{"compound": "the gas-phase dissociative ionization e⁻ + MoCp2(OMe) → MoCp(OMe)⁺ + Cp + 2 e⁻", "method": "ωB97M-V//ωB97X-D3(BJ)", "remark": "not checked against measurements", "minimum energy thermochemically required for the reaction at 0 K [eV]": 9.23}
{"compound": "OH-terminated 4H-SiC(0001) (one OH per surface Si atom)", "system": "etch step (*C)3Si(OH) + H2O(g) → (*C)2Si(OH)2 + *CH (H2O breaking the Si-C back bond), 0.98 nm² cell", "method": "r2SCAN+rVV10", "remark": "on the hexagonally stacked one of this polytype's two terraces; the saddle covers only a later part of the step; charges from the smooth valence density", "transition-state Bader charge summed over all atoms of the incoming gas [e]": -0.19}